DFT results

At the r²SCAN with semicore states level, an O atom (bonded to 3 Ga at 1.80 to 1.91 Å) in a-InGaZnO (In:Ga:Zn = 1:2:1) (pristine structure from quench run 1) (remark: such values missed their lab check; a learned potential made the glass) shows a ¹⁷O quadrupolar coupling constant C_Q of 5.31 MHz.
According to harmonic transition-state theory on optB88-vdW//rev-vdW-DF2, the reaction MoCp(CO)2(NO)* → MoCp(CO)2* + NO* on Mo(110) precovered with 1.7 (Cp) per nm² (1.75 nm² surface supercell) (remark: the same calculation in rev-vdW-DF2 missed its lab check on clean surfaces' barriers; an adsorbed state may be short-lived; it may split as it lands; the barrier may be too high, as the path starts above the reactants' lowest state; may be too fast, as any rise to the separated fragments isn't counted) has a log₁₀ of the forward rate constant kf (s⁻¹) at 200 °C of 5.2, a log₁₀ of the forward rate constant kf (s⁻¹) at 300 °C of 6.6 and a log₁₀ of the forward rate constant kf (s⁻¹) at 400 °C of 7.5.